Computed values

When BiCaClO2 (010) (P21/m) (4.1 Å thick layer) is calculated with hybrid DFT (HSE06), the mean NN distance is 2.227 angstrom, the vertical distance between the film's topmost and bottommost nuclei is 2.315 angstrom and the shortest interatomic distance d_min is 2.037 angstrom.
We ran vdW-DF3-opt1 on InAl5N5As (P3m1) and found that its N(E) within ~0.4 eV of E_F is 0.110 states/eV per atom.
When HfSe3Te3Zr2 (Cm) is calculated with r2SCAN-L (remark: doubtful: it includes the strain energy of another functional's geometry), the formation enthalpy is -1.23 eV per atom.
When the V_Y (q = 0) defect (site 1 of 2) in N2ScY (Pmmm) (24-atom simulation cell) is calculated with DFT (r2SCAN) (remark: doubtful: the moment doesn't fit the electron count, so bands are partly filled on this k-mesh), the total magnetization of the cell is 2.032 Bohr magnetons and the maximum spin magnetic moment on a single atom is 0.257 Bohr magnetons.
When the (001) surface of Ti4CSb2 (I4/mmm) (14.0 Å film) is calculated with r2SCAN+SOC, the N(E) within ~0.2 eV of E_F is 0.894 states/eV per atom.
When a neutral La vacancy (10-fold site) in La3Pt2 (R-3) (30-atom cell) is calculated with hybrid DFT (HSE06) (remark: doubtful: a label or description may not fit the structure that was computed), the N(E) within ~0.4 eV of E_F is 0.724 states/eV per atom.
When a neutral P-on-Cu antisite (next to 12 Cu) in Cu7P (Fm-3m) (32-atom cell) is calculated with DFT-PBEsol, the N(E) within ~0.4 eV of E_F is 0.287 states/eV per atom.
We ran DFT-PBEsol on O4TiV (110) (C2221) (13.8 Å thick layer) and found that its electron work function is 5.14 eV.